1. vertical SnO/Bi₂Te₂S heterostructure of monolayers: HSE06 with r²SCAN's spin-orbit shift theoretical energy gap of SnO 3.96 eV
2. vertical MoSeTe/Bi₂Te₂S heterostructure of monolayers: HSE06 with r²SCAN's spin-orbit shift (remark: unreliable, as it has next to no gap) theoretical energy gap of MoSeTe 1.59 eV